Computed values

Within r2SCAN, FeCo4Al3 [Im-3m] is found to have an orientationally averaged coefficient of linear thermal expansion α_L at 300 K from fully quasiharmonic r²SCAN calculations of 10.2 ppm/K, an absolute ratio of negative- to positive-Grüneisen mode contributions to thermal expansion at 300 K, calculated with r²SCAN of 0.00 % and a r2SCAN mismatch in average coefficient of linear thermal expansion at 300 K against a target of 21 × 10⁻⁶/K of 11.3 ppm/K.
ScInTe3 [R3m] was studied in r2SCAN+rVV10, where its orientationally averaged coefficient of linear thermal expansion α_L at 300 K from fully quasiharmonic r²SCAN calculations equals 11.2 ppm/K, its absolute ratio of negative- to positive-Grüneisen mode contributions to thermal expansion at 300 K, calculated with r²SCAN equals 1 %, its minimum principal CTE α_min at 300 K (r2SCAN) equals 9.5 ppm/K, its maximum coefficient of linear thermal expansion in any direction at 300 K (r2SCAN) equals 12.2 ppm/K and its lowest axial thermal expansivity at 300 K from DFT using r2SCAN with dispersion equals 9.5 ppm/K.
tetragonal diiron boride was studied in r2SCAN, where its orientationally averaged coefficient of linear thermal expansion α_L at 300 K from fully quasiharmonic r²SCAN calculations equals 10.1 ppm/K and its absolute ratio of negative- to positive-Grüneisen mode contributions to thermal expansion at 300 K, calculated with r²SCAN equals 0.00 %. Experimentally, it has a linear thermal expansion coefficient of 7.85 10⁻⁶/K (CuAl2 type).
Within r2SCAN+rVV10, NiAs-type TiSb [P63/mmc] is found to have an orientationally averaged coefficient of linear thermal expansion α_L at 300 K from fully quasiharmonic r²SCAN calculations of 8.8 ppm/K and an absolute ratio of negative- to positive-Grüneisen mode contributions to thermal expansion at 300 K, calculated with r²SCAN of 5 %.
Ba3SiO [Pnma] was studied in r2SCAN, where its orientationally averaged coefficient of linear thermal expansion α_L at 300 K from fully quasiharmonic r²SCAN calculations equals 15.0 ppm/K and its absolute ratio of negative- to positive-Grüneisen mode contributions to thermal expansion at 300 K, calculated with r²SCAN equals 0.00 %.
Within r2SCAN, Hf2ZrGe2 [P4/mbm] is found to have an orientationally averaged coefficient of linear thermal expansion α_L at 300 K from fully quasiharmonic r²SCAN calculations of 8.6 ppm/K and an absolute ratio of negative- to positive-Grüneisen mode contributions to thermal expansion at 300 K, calculated with r²SCAN of 0.00 %.
Within r2SCAN, V8O [P42/mnm] is found to have an orientationally averaged coefficient of linear thermal expansion α_L at 300 K from fully quasiharmonic r²SCAN calculations of 7.1 ppm/K and an absolute ratio of negative- to positive-Grüneisen mode contributions to thermal expansion at 300 K, calculated with r²SCAN of 0.00 %.
chalcopyrite copper aluminum telluride was studied in r2SCAN, where its orientationally averaged coefficient of linear thermal expansion α_L at 300 K from fully quasiharmonic r²SCAN calculations equals 9.8 ppm/K and its absolute ratio of negative- to positive-Grüneisen mode contributions to thermal expansion at 300 K, calculated with r²SCAN equals 8 %. Measurements on CuAlTe2 (I-42d) find a linear thermal expansion coefficient of 9.13 10⁻⁶/K (chalcopyrite, powder, 298 K, average over directions, (2a+c)/3, X-ray diffraction).
NaSrCu [P-3m1] was studied in r2SCAN, where its orientationally averaged coefficient of linear thermal expansion α_L at 300 K from fully quasiharmonic r²SCAN calculations equals 29.6 ppm/K, its absolute ratio of negative- to positive-Grüneisen mode contributions to thermal expansion at 300 K, calculated with r²SCAN equals 6 % and its Young's modulus × (r2SCAN average linear CTE at 300 K)² equals 10.9 J/(m³ K²).
Within r2SCAN+rVV10, magnesium sulphide (MgS) [F-43m] is found to have an orientationally averaged coefficient of linear thermal expansion α_L at 300 K from fully quasiharmonic r²SCAN calculations of 5.2 ppm/K, an absolute ratio of negative- to positive-Grüneisen mode contributions to thermal expansion at 300 K, calculated with r²SCAN of 35 % and a mismatch in average coefficient of linear thermal expansion at 300 K against a target of 17 × 10⁻⁶/K (r2SCAN with van der Waals corrections) of 11.88 ppm/K. When MgS (cubic, Fm-3m) is measured, the linear thermal expansion coefficient is 14.6 10⁻⁶/K.
Within r2SCAN, CaRuRhSi2 [I-4m2] is found to have an orientationally averaged coefficient of linear thermal expansion α_L at 300 K from fully quasiharmonic r²SCAN calculations of 8.7 ppm/K, a minimum principal CTE α_min at 300 K (r2SCAN) of 6.2 ppm/K and a maximum coefficient of linear thermal expansion in any direction at 300 K (r2SCAN) of 12.3 ppm/K.
Within r2SCAN, PrTl2 [Cmmm] is found to have an orientationally averaged coefficient of linear thermal expansion α_L at 300 K from fully quasiharmonic r²SCAN calculations of 21.6 ppm/K and an absolute ratio of negative- to positive-Grüneisen mode contributions to thermal expansion at 300 K, calculated with r²SCAN of 0.00 %.
Within r2SCAN, MgCr2O4 [Fd-3m] is found to have an orientationally averaged coefficient of linear thermal expansion α_L at 300 K from fully quasiharmonic r²SCAN calculations of 4.7 ppm/K and an absolute ratio of negative- to positive-Grüneisen mode contributions to thermal expansion at 300 K, calculated with r²SCAN of 4 %. Experimentally, it has a linear thermal expansion coefficient of 7.2 10⁻⁶/K (spinel, mean value).
BaMg2Bi2 [P-3m1] was studied in r2SCAN+rVV10, where its orientationally averaged coefficient of linear thermal expansion α_L at 300 K from fully quasiharmonic r²SCAN calculations equals 14.4 ppm/K and its absolute ratio of negative- to positive-Grüneisen mode contributions to thermal expansion at 300 K, calculated with r²SCAN equals 1 %.
Within r2SCAN, InAlO3 [P63/mmc] is found to have an orientationally averaged coefficient of linear thermal expansion α_L at 300 K from fully quasiharmonic r²SCAN calculations of 5.5 ppm/K, an absolute ratio of negative- to positive-Grüneisen mode contributions to thermal expansion at 300 K, calculated with r²SCAN of 2 %, a minimum principal CTE α_min at 300 K (r2SCAN) of 2.5 ppm/K and a maximum coefficient of linear thermal expansion in any direction at 300 K (r2SCAN) of 6.8 ppm/K.
Within r2SCAN, MoCoSi [Pnma] is found to have an orientationally averaged coefficient of linear thermal expansion α_L at 300 K from fully quasiharmonic r²SCAN calculations of 6.0 ppm/K and an absolute ratio of negative- to positive-Grüneisen mode contributions to thermal expansion at 300 K, calculated with r²SCAN of 3 %.
Within r2SCAN+rVV10, SrZn2Sb2 [P-3m1] is found to have an orientationally averaged coefficient of linear thermal expansion α_L at 300 K from fully quasiharmonic r²SCAN calculations of 14.7 ppm/K and a fraction of the positive contribution to thermal expansion canceled by modes with negative Grüneisen parameters at 300 K (dispersion-corrected r2SCAN) of 1 %.
GaSiP [Imm2] was studied in r2SCAN+rVV10, where its orientationally averaged coefficient of linear thermal expansion α_L at 300 K from fully quasiharmonic r²SCAN calculations equals 4.3 ppm/K and its absolute ratio of negative- to positive-Grüneisen mode contributions to thermal expansion at 300 K, calculated with r²SCAN equals 13 %.
Within r2SCAN, benitoite-type BaTiSi3O9 is found to have an orientationally averaged coefficient of linear thermal expansion α_L at 300 K from fully quasiharmonic r²SCAN calculations of 3.5 ppm/K and an absolute ratio of negative- to positive-Grüneisen mode contributions to thermal expansion at 300 K, calculated with r²SCAN of 15 %.
Within r2SCAN+rVV10, Ge3AsP2 [C2/m] is found to have an orientationally averaged coefficient of linear thermal expansion α_L at 300 K from fully quasiharmonic r²SCAN calculations of 6.6 ppm/K, an absolute ratio of negative- to positive-Grüneisen mode contributions to thermal expansion at 300 K, calculated with r²SCAN of 5 %, a maximum coefficient of linear thermal expansion in any direction at 300 K (r2SCAN) of 8.6 ppm/K, a minimum principal CTE α_min at 300 K (r2SCAN) of 4.8 ppm/K and a lowest axial thermal expansivity at 300 K from DFT using r2SCAN with dispersion of 4.8 ppm/K.
Within r2SCAN, X2-scandium oxyorthosilicate is found to have an orientationally averaged coefficient of linear thermal expansion α_L at 300 K from fully quasiharmonic r²SCAN calculations of 5.2 ppm/K, an absolute ratio of negative- to positive-Grüneisen mode contributions to thermal expansion at 300 K, calculated with r²SCAN of 13 %, a minimum principal CTE α_min at 300 K (r2SCAN) of 1.4 ppm/K and a maximum coefficient of linear thermal expansion in any direction at 300 K (r2SCAN) of 7.9 ppm/K. Experimentally, it has a linear thermal expansion coefficient of 6.65 10⁻⁶/K (ceramic, 298 to 1723 K).
ordered Mg0.75Zn0.25Se [P-43m] was studied in r2SCAN, where its orientationally averaged coefficient of linear thermal expansion α_L at 300 K from fully quasiharmonic r²SCAN calculations equals 6.8 ppm/K, its absolute ratio of negative- to positive-Grüneisen mode contributions to thermal expansion at 300 K, calculated with r²SCAN equals 28 % and its relaxation strength for thermoelastic damping (TED) at 300 K from r2SCAN equals 4.01 parts per thousand.
Within r2SCAN+rVV10, K2MnSe2 [Ibam] is found to have an orientationally averaged coefficient of linear thermal expansion α_L at 300 K from fully quasiharmonic r²SCAN calculations of 23.7 ppm/K and an absolute ratio of negative- to positive-Grüneisen mode contributions to thermal expansion at 300 K, calculated with r²SCAN of 5 %.
Dy5SnSe4 [I4/m] was studied in r2SCAN+rVV10, where its orientationally averaged coefficient of linear thermal expansion α_L at 300 K from fully quasiharmonic r²SCAN calculations equals 12.0 ppm/K, its absolute ratio of negative- to positive-Grüneisen mode contributions to thermal expansion at 300 K, calculated with r²SCAN equals 0.00 % and its product of the modulus of elasticity E and the squared mean coefficient of linear thermal expansion at 300 K from r2SCAN with van der Waals corrections equals 14.5 J/(m³ K²).